Calculations on a defect pair of an Al substitutional on Hf and a F substitutional on O (Al_Hf–F_O) in ordered Hf0.5Zr0.5O2 (Pc, monoclinic) (an ordered alloy, in its lowest form at each charge) with DD-r2SCAN (remark: not checked against measurements) yield a minimum principal component of the elastic dipole tensor for q = 0 (positive = expansive) of -7.5 eV, a median of the three elastic dipole tensor eigenvalues for the defect with charge 0 (positive when the crystal tends to expand) of -4.1 eV and a largest eigenvalue of the defect force-dipole tensor at charge 0 (positive when the defect expands the lattice) of 2.4 eV.